{"compound": "MgHf₄N₅", "space_group": "I4/m, #87", "system": "neutral N vacancy", "method": "r2SCAN with the RPA's correction", "energy of a vacancy of N with the RPA's correction [eV]": 4.12}
{"compound": "Gd11YAl20O48", "space_group": "F222", "system": "(100) surface", "method": "r2SCAN meta-GGA", "surface energy [J/m²]": 1.74}
{"compound": "Hf₄TiRhSb₂", "space_group": "I4/mcm, #140", "system": "non-spin-polarized", "method": "r2SCAN meta-GGA", "formation energy [eV per atom]": -0.64}
{"compound": "Ta3O8", "space_group": "Pmc21", "system": "(001) surface", "method": "r2SCAN meta-GGA", "remark": "perhaps lowered by a distortion", "surface energy [J/m²]": 0.68}
{"compound": "Dy2O3", "space_group": "P-3m1", "method": "r2SCAN meta-GGA", "depth of the self-trapped hole's level [eV]": 1.33, "hole self-trapping energy [eV]": 0.339}
{"compound": "B1 scandium monoarsenide", "method": "r2SCAN meta-GGA", "elongation of the equilibrium shape": 1, "flatness of the equilibrium shape": 1, "mean surface energy of the equilibrium shape [J/m²]": 0.744, "formation energy of a 5 nm particle [eV per atom]": -1.451}
{"compound": "epsilon-bismuth sesquioxide", "method": "HSE06 hybrid DFT", "computed least direct gap [eV]": 3.27, "measured": "Bi2O3 (β, tetragonal, P-421c): band gap = 2.58 eV"}
{"compound": "ThWB₄", "space_group": "Cmmm, #65", "method": "r2SCAN+rVV10", "density [g/cm³]": 11.23, "energy above competing phases [meV/atom]": -16, "cohesive energy [eV/atom]": 7.23, "states at Fermi level [per eV per atom]": 0.32, "measured": "density = 11.25 g/cm³ (X-ray density, X-ray diffraction)"}
{"compound": "ZnScGaO₄ (013) surface", "space_group": "Imma, #74", "method": "r2SCAN meta-GGA", "surface energy [J/m²]": 1.44}
{"compound": "Zr₃C₂", "space_group": "R-3m, #166", "method": "DFT (PBEsol)", "mean surface energy of the equilibrium shape [J/m²]": 1.92, "share of the equilibrium shape on its main form of face [%]": 39, "flatness of the equilibrium shape": 1.454, "elongation of the equilibrium shape": 1, "sphericity of the equilibrium shape": 0.87, "formation energy of a 5 nm particle [eV per atom]": -0.538}
{"compound": "TiAsH", "space_group": "P-6m2, #187", "method": "r2SCAN+rVV10", "volume [Å³ per atom]": 11.6}
{"compound": "Ga4GeSb2Te", "space_group": "I-42m", "method": "r2SCAN meta-GGA", "bulk modulus [GPa]": 53}